First-principles data

D022 HfGa3 [I4/mmm] by r²SCAN => ρ$_{calc}$ 9.59 g/cm^3, signed distance to the hull of all other phases (positive above) -37 meV/atom, energy of cohesion 4.13 eV/atom, Fermi-level density of states 0.24 per eV per atom
Ba$_{7}$Cu$_{8}$PdSi$_{16}$O$_{48}$ [P1, #1] by HSE06 => computed E$_{gap}$ 3.30 eV
TaGa$_{2}$Al [I$\bar{4}$m2, #119] by r²SCAN => magnetic moment 0.00 Bohr magnetons per atom
Na3TlLa4Se8 [R-3m] by r2SCAN+rVV10 => magnetic moment 0.00 Bohr magnetons per atom
Cu$_{2}$CdSn$_{3}$S$_{8}$ [R$\bar{3}$m, #166], nonmagnetic calculation by r²SCAN => ΔE$_{f}$ -0.53 eV/atom
MgWN$_{2}$ [P$\bar{6}$m2, #187] by HSE06 => computed E$_{gap}$ 1.08 eV
BiRu$_{3}$O$_{9}$ [R$\bar{3}$, #148] by HSE06+D3 => magnetic moment 0.00 Bohr magnetons per atom
Ca$_{3}$TeO$_{6}$ [R$\bar{3}$, #148] by r²SCAN => modulus of rigidity (G) 51 GPa, Young modulus 133 GPa